Calculated properties

RhPtPd4, thin (001)-oriented layer, ~13 Å thick, indexed on the ordered crystal's axes, outermost Pd replaced by Cu by HSE06 hybrid DFT => density of states N(E) averaged over approximately EF ± 0.2 eV 0.502 states/eV per atom, spin polarization near the Fermi level -60.62 %, highest spin magnetic moment among all atomic sites 1.676 Bohr magnetons
Cs2KI3 (11-20) (#164), 5.2 Å thick film by EV93 => CBM depth below vacuum 1.70 eV
NaAg2Cl3 (I4/mmm), (100) surface, 9.7 Å film by r2SCAN meta-GGA => E_surf 0.39 J m-2
ZrAg4 (110) (#87), 9.2 Å thick film by r2SCAN meta-GGA => vacuum work function 4.38 eV
Ca3PdIn3Ge2 (P31m), neutral In vacancy, 27-atom cell by r2SCAN meta-GGA => density of states N(E) averaged over approximately EF ± 0.4 eV 0.388 states/eV per atom
Ba2PdCu3Sb4 (#21) by DFT (PBEsol) (remark: doubtful) => density of states N(E) averaged over approximately EF ± 0.4 eV 0.368 states/eV per atom
U2Ni3Al (#194) by DFT (PBEsol) => unit cell dimension a 5.143 Å, lattice parameter c 7.627 Å, ρ_calc 12.91 g/cm3, average distance from each atom to its closest neighbor 2.507 Å, shortest interatomic contact 2.447 Å
IrSn2 (311) (#225), 7.7 Å thick film by HSE06 hybrid DFT => density of states N(E) averaged over approximately EF ± 0.2 eV 0.574 states/eV per atom
Pb4CdS5 (001) (#87), 5.9 Å thick film by TM => E_vac − E_VBM 4.69 eV
TaNb2N3 (#44), C-for-N substitution (site 4 of 4), 1 out of 12 by HSE06 hybrid DFT (remark: doubtful: it includes the strain energy of another functional's geometry) => substitution energy 1.86 eV
Y2RuAgC (#123), Zr-for-Y substitution, 1 out of 12 by optB88-vdW (remark: doubtful: it includes the strain energy of another functional's geometry) => substitution energy 0.43 eV
Nb2IrRh (#123), Hf-for-Nb substitution, 1 out of 16 by HSE06 hybrid DFT => substitution energy -0.62 eV
YPt2Ge (#62) by MACE-MPA-0 (machine-learned potential) => average volume per atom 18.5 Å³/atom
Al4Te5S (Cm) by r2SCAN+D4 (remark: doubtful: it includes the strain energy of another functional's geometry) => enthalpy of mixing ΔH_mix from the I41md end members Al2S3 and Al2Te3 -3.896 meV atom⁻¹
In2STe2 (Imm2), (100) surface, 8.7 Å film by vdW-DF-cx => CBM depth below vacuum 4.17 eV
AgAlSnSe4 (#82), As-for-Se substitution, 1 out of 20 by DFT (PBEsol) => computed occupied-unoccupied gap 0.141 eV